## monoclinic NaBe2F5 (C2)
r2SCAN+rVV10 results
lowest optical phonon frequency: 98 cm⁻¹
highest phonon frequency at Γ with the non-analytical term correction: 1075 cm⁻¹
summed width of the hyperbolic frequency windows: 450 cm⁻¹
lowest IR-active phonon frequency: 105 cm⁻¹

## orthorhombic ordered Rb0.5Li0.5Cl (Cmcm)
r2SCAN+rVV10 results
lowest optical phonon frequency: 31 cm⁻¹
lowest IR-active phonon frequency: 31 cm⁻¹
spectral width with ε′ < 0 between 30 and 330 cm⁻¹: 2 cm⁻¹

## orthorhombic Hg(SCN)Cl (Pnma)
r2SCAN+rVV10 results
lowest optical phonon frequency: 23 cm⁻¹
highest phonon frequency at Γ with the non-analytical term correction: 2149 cm⁻¹
summed width of the hyperbolic frequency windows: 136 cm⁻¹
lowest IR-active phonon frequency: 30 cm⁻¹

## rhombohedral K2Zn(SeO3)2 (R-3m)
r2SCAN+rVV10 results
lowest optical phonon frequency: 60 cm⁻¹
highest phonon frequency at Γ with the non-analytical term correction: 832 cm⁻¹
summed width of the hyperbolic frequency windows: 258 cm⁻¹

## tetragonal NaInTe2 (I4/mcm)
r2SCAN+rVV10 results
lowest optical phonon frequency: 48 cm⁻¹
highest phonon frequency at Γ with the non-analytical term correction: 194 cm⁻¹
Na vibrational wavenumber (in phase with its own images): 87 cm⁻¹

## Cs2PbHgI6 (I4/m)
r2SCAN+rVV10 results
lowest optical phonon frequency: -25 cm⁻¹
highest phonon frequency at Γ with the non-analytical term correction: 129 cm⁻¹

## Pb2BrCl3 (R3m)
r2SCAN+rVV10 results
lowest optical phonon frequency: 31 cm⁻¹
maximum phonon frequency ω_max: 198 cm⁻¹

## Ti(CN2)2 (Pbcn)
r2SCAN+D4 results
lowest optical phonon frequency: 82 cm⁻¹
highest phonon frequency at Γ with the non-analytical term correction: 2273 cm⁻¹
summed width of the hyperbolic frequency windows: 519 cm⁻¹
lowest IR-active phonon frequency: 82 cm⁻¹

## Ra3BaI8 (Pm-3m)
r2SCAN+rVV10 results
lowest optical phonon frequency: 36 cm⁻¹
maximum phonon frequency ω_max: 109 cm⁻¹

## orthorhombic TaH (Cccm)
r2SCAN meta-GGA results
lowest optical phonon frequency: 117 cm⁻¹
highest zone-centre vibrational wavenumber excluding the longitudinal-optical (LO) shift: 1518 cm⁻¹
H Einstein frequency (other atoms held fixed): 1353 cm⁻¹

## monoclinic KSbSe2 (C2/c)
r2SCAN+rVV10 results
lowest optical phonon frequency: 41 cm⁻¹
highest phonon frequency at Γ with the non-analytical term correction: 229 cm⁻¹

## cubic Cs2HfCl6 (Fm-3m)
r2SCAN+rVV10 results
lowest optical phonon frequency: 55 cm⁻¹
highest phonon frequency at Γ with the non-analytical term correction: 330 cm⁻¹